Computed values

- PdNiGe4 [R-3m]: PBEsol calculated band gap 0.00 eV
- ordered MgSe0.5Te0.5 [Pmn21, no. 31]: HSE06+D3(BJ) calculated band gap 2.85 eV